First-principles data

## clean (110) GaP, reaction GaCl(g) → GaCl* (adsorption of a growth species), 1.25 nm² cell
HSE06-D3(BJ)//r2SCAN+rVV10 results
remark: not checked against measurements
adsorption energy, E_ads < 0 for a bound state: -1.63 eV

## non-crystalline InGaZnO₄, O atom (bonded to 1 In and 2 Ga; 3.57 Å from the defect) at an O vacancy holding one H (charge -1; as H on metal; the missing O was bonded to 2 In and 2 Zn; nearest metals Zn at 1.8 Å, Zn at 2.0 Å, In at 2.1 Å, In at 2.6 Å and Zn at 3.8 Å)
LAK on r2SCAN geometries results
remark: such values missed their lab check; a learned potential made the glass; it may ionize in a larger cell; metals trap two of the electrons, and in HSE06 such forms are almost never as stable as charge +1
oxygen-17 quadrupolar coupling C_Q: 4.72 MHz

## Mo (Im-3m), ordered alloy with Pd on 1 of 16 Mo sites, neutral Mo15Pd cell of symmetry Pm-3m
RPBE results
average lattice constant a (per host unit cell): 3.176 Å

## the transition state in the aqueous oxidation of the Ge-Si bond of GeH(SiH3)2-SiH3 (a cluster model of SiGe) by H2SO5, 3 further explicit waters, etchant at 1 mol/L, its parts already together, one-step oxidation; at this point: Ge-O forms, Si-O forms, Ge-Si breaks, O-O breaks and H transfer
ωB97M-V/SMD//B3LYP-D4 results
remark: probably too high, as this functional overestimates saddles with a long O-O bond
WBI(Ge–Si_leaving): 0.77
q_IAO(central Ge): -0.08 e
partial charge on the leaving silicon from intrinsic atomic orbital analysis: 0.55 e
Wiberg index of the developing Ge···O bond: 0.14

## P42/nmc tetragonal Hf₀.₅Zr₀.₅O₂, Ba on 3.12% of cation sites, compensating O vacancies on 1.56% of O sites, clamped to the polar phase's (111) plane at +1% biaxial strain, in its own lowest orientation, one quasi-random Zr16Hf15BaO63 cell
LDA results
remark: the same calculation in r2SCAN+rVV10 missed its lab check; the tetragonal cell is distorted, and is tetragonal only on average
energy referenced to the polar Pca21 film: 36.3 meV per formula unit

## Ge on Si's site near the interface of SiO2 on Si0.75Ge0.25(001) strained to Si, 5.8 Å into the amorphous SiO2 from interface 1, at a site bonded to 4 O
HSE06 results
remark: one site in one model; shallow levels aren't counted
stable charge state q for EF anywhere in the Si₀.₇₅Ge₀.₂₅ band gap: 0.00 e

## ordered Hf₀.₅Zr₀.₅O₂ (Pc), complex of a substitutional C impurity at the O site and a substitutional Ga impurity at the Hf site, polar orthorhombic phase, Hf and Zr in alternate (001) planes, charge 0, spin 1/2, on the O site with 2 Hf and 1 Zr at a mean 2.11 Å, about C1 symmetry, nucleus: O with 1 C at 1.44 Å, 1 Hf at 2.11 Å and 2 Zr at 2.24 to 2.83 Å, 1.44 Å from the atom with the most spin
r2SCAN on HSE06 geometries results
remark: this charge is never the stable one; in a test radical the isotropic part was over 25% off the all-electron value
a_iso(¹⁷O): -17.2 MHz
¹⁷O anisotropic HFCC A_aniso (A∥ = A_iso + 2A_aniso): -11.4 MHz

## sapphire (Al₂O₃), substitutional Ta impurity at the Al site, charge +1, spin 1/2, about C1 symmetry
HSE06 results
summed spin population Σρ(Al): 0.03 electrons
summed spin population Σρ(O): 0.25 electrons
summed spin population Σρ(Ta): 0.72 electrons

## bare Al(111) surface, ordered monolayer of the thiol C11H25NS (R-SH → RS* + ½ H2, R = 11-aminoundecyl), 4.84 molecules per nm², 1 per cell
rev-vdW-DF2 results
number of gauche defects in the chains: 0 per cell
⟨N_bonds⟩ (molecule–surface): 2 per molecule
mean d(S_mol–Al_surf): 2.45 Å

## clean β2(2×4)-reconstructed GaAs(001), reaction CCl4(g) → CCl3* + Cl* (dissociative adsorption; CCl3 goes to the As atom and Cl to the Ga atom) at a threefold atom at the trench's edge and the dimer atom that it bears (bare Ga and bare As), 2.55 nm² cell
transition-state theory on r2SCAN+rVV10 results
remark: this method missed its lab check on barriers; a carrier lies partly on the slab's underside; a spin crossing wasn't calculated; a structure isn't fully relaxed; its electronic state is in doubt; the path was followed in a higher electronic state
log₁₀ of the rate of crossing the barrier from the gas, per free site, in s⁻¹, at p = 1 Torr and T = 400 °C: 3.2
log₁₀ of the rate of crossing the barrier from the gas, per free site, in s⁻¹, at p = 1 Torr and T = 550 °C: 3.1
log₁₀ of the rate of crossing the barrier from the gas, per free site, in s⁻¹, at p = 1 Torr and T = 700 °C: 3.1
log10 of the rate constant in s⁻¹ from the adsorbed state at 400 °C: 10.2
log10 of the rate constant in s⁻¹ from the adsorbed state at 550 °C: 10.6
log10 of the rate constant in s⁻¹ from the adsorbed state at 700 °C: 10.9

## Os monomer on Ni(111)
RPBE results
remark: the same calculation in r2SCAN+rVV10 missed its lab check on barriers
minimum activation energy for surface diffusion by hopping: 0.073 eV

## single CH₄ molecule on a suspended h-BN monolayer with a two-ring decavacancy whose 8 edge atoms are each saturated by a single H, the relaxed defect's two sides differ, and one is called the upper, in its physisorption well on the upper side on the way in
r2SCAN+rVV10 results
height of its centre of mass above the sheet's mid-plane: 2.02 Å
centre-of-mass distance from the centre of the defect measured parallel to the sheet: 0.15 Å
Bader charge of the molecule: 0.00 e
min. r(C_mol···H_sheet): 2.86 Å
shortest distance from the molecule's H to the sheet's H: 2.41 Å
d(C–H)_max in the molecule: 1.092 Å

## N_O near the a-Al₂O₃/a-InGa₃Zn₂O₈ interface, 1.2 Å into the amorphous Al2O3 from interface 1, at a site bonded to 2 Al + 1 Ga
HISS results
remark: one site in one model; includes a wider rearrangement of the stack; not converged with the cell's size; an unsure charge correction; the same calculation in HSE06 missed its lab check
effective Hubbard correlation energy U of the defect at charge +4: 0.64 eV
effective Hubbard correlation energy U of the defect at charge +3: -0.46 eV

## Si(100)-(2×1), with one H on each dimer atom, etch step (*Si)SiH3 + *Si-H → *Si-*Si + SiH4(g), where the two that stay were already bonded before the step (SiH4 leaving, with a neighbour's H; once the site has reacted with 2 H2), 1.18 nm² cell
rev-vdW-DF2//r2SCAN+rVV10 results
remark: not checked against measurements; the atom is taken from another neighbour than the equation's
E_rxn to the separated products, best site found: 1.40 eV

## intermetallic Pt₂Al₃ (P3̄m1), freestanding 1.48 nm thick membrane with (011̄2) surface orientation, made, 21 atomic layers, 300 K, current along [01-1-1]
RPBE on rescaled r2SCAN geometries results
remark: not checked against measurements
ballistic conductance per unit width: 6.13 G₀/nm
ballistic conductance per unit area: 0.317 ×10¹⁵ S/m²
area-normalized ballistic conductance relative to bulk: 0.729
σ/σ_bulk in the constant relaxation time approximation with τ = τ_bulk: 0.403

## amorphous ternary oxide containing indium and zinc in a mole ratio of 1 to 1, O atom (bonded to 2 In and 2 Zn; 2.75 Å from the defect) at an O vacancy (charge +2; the missing O was bonded to 2 In and 2 Zn; nearest metals In at 2.2 Å, Zn at 2.3 Å, Zn at 2.5 Å, In at 2.7 Å and Zn at 2.9 Å)
r²SCAN results
remark: such values missed their lab check; a learned potential made the glass; includes a lasting rearrangement of the glass
oxygen-17 quadrupolar coupling C_Q: 3.38 MHz
electric-field-gradient (EFG) asymmetry η: 0.50

## amorphous In-Ga oxide (In:Ga = 1:1), Ga atom (neighbours O at 1.82, 1.87, 1.93 and 2.33 Å; H at 1.55 Å; nearest metal Ga at 3.01 Å; 1.55 Å from the defect) at interstitial H (charge -1; as H on metal; nearest metals Ga at 1.5 Å, Ga at 1.7 Å, Ga at 2.9 Å, In at 3.0 Å and In at 3.3 Å)
LAK on r2SCAN geometries results
remark: such values missed their lab check; a learned potential made the glass; usually not the lowest form at this charge; the sign means little, as η is near 1
⁷¹Ga C_Q: -19.0 MHz
electric-field-gradient (EFG) asymmetry η: 0.93

## reaction Co(tmeda)Cl2* → Co(CH3N(CH2)CH2CH2N(CH3)CH3)Cl2* + H* on Co/Si-terminated CoSi(100) precovered with 3.8 I per nm², 1.56 nm² cell, tmeda: tetramethylethylenediamine
RPBE//rev-vdW-DF2 results
remark: the search may have missed a lower arrangement of the layer; the clean surface was searched harder than the layer; it binds differently on the clean surface
ETS(covered) − ETS(clean), both relative to the gas phase: 2.21 eV

## the gas-phase ligand exchange NiCp(NO) + AlH3 → NiH(NO) + AlH2Cp
ωB97X-D3(BJ) results
remark: spin-contaminated
ΔS_rxn at 298 K and 1 bar: 52.7 J/(mol K)
vibrational zero-point term in ΔrH: -2.8 kJ mol⁻¹

## amorphous ternary oxide containing indium and gallium in a mole ratio of 3 to 1, In atom (bonded to 4 O and 1 H; to 5 O without the defect; 1.89 Å from the defect) at an O vacancy holding one H (charge -1; as H on metal; the missing O was bonded to 3 In and 1 Ga; nearest metals In at 1.9 Å, In at 2.0 Å, Ga at 2.1 Å, In at 2.7 Å and Ga at 3.7 Å)
r²SCAN results
remark: such values missed their lab check, which had only other elements; a learned potential made the glass; it may ionize in a larger cell; metals trap two of the electrons, and in HSE06 such forms are almost never as stable as charge +1
¹¹⁵In quadrupolar coupling constant C_Q: 231 MHz
electric-field-gradient (EFG) asymmetry η: 0.33

## Mg_Ga near the a-Al₂O₃/a-InGaZnO₄ interface, 0.2 Å into the amorphous InGaZnO4 from interface 2, at a site bonded to 5 O
TASK results
remark: one site in one model; the glass itself may hold the carrier; involves a charge at which the stack's own anions bond to each other; the same calculation in HSE06 missed its lab check
Et − Ev (+1/-1), a-InGaZnO₄: 0.55 eV

## ordered AlSb₀.₁₂₅As₀.₈₇₅ (F4̄3m), substitutional Ta impurity at the Al site, an ordered alloy, on the 16e site with 4 As neighbours at a mean 2.48 Å
DD-RSH-CAM results
zero-phonon line for electron capture in charge state +1: 1.08 eV
reorganisation energy λ for electron capture by a centre of charge +1: 0.12 eV
avg. phonon energy (e⁻ capture at q = +1): 38 meV
lower-bound Huang-Rhys factor for capture of an electron by the defect with charge +1: 3.3
classical electron capture barrier ΔEb (initial charge +1): 1.86 eV
luminescence band maximum for radiative capture of an electron by the defect with charge +1: 0.96 eV

## wurtzite GaN (P63mc), Be on Ga's site next to a vacancy of Ga, in its lowest form at each charge
r²SCAN results
remark: the pair may not be bound; not checked against measurements
(2-/3-) thermodynamic transition level above the valence band edge: 1.73 eV
pressure coefficient of the energy separation from the VBM up to the (-2/-3) level: 7 meV/GPa
∂(E_CBM − ε(-2/-3))/∂P: 28 meV/GPa

## bare β-Si3N4(10-10), surface N atom (bonded to H and 2 Si; donating an H bond to N; level with the adsorbate-free surface's top heavy atom) beside reacted acetic acid (split into C2H3O2 (on Si) and H (on N)), coverage 0.76 per nm²
r2SCAN on r2SCAN+rVV10 geometries results
remark: other products may be lower
initial-state Bader charge of N (no core hole): -2.01 e
q_Bader(N) with the core hole (hole charge included): -1.57 e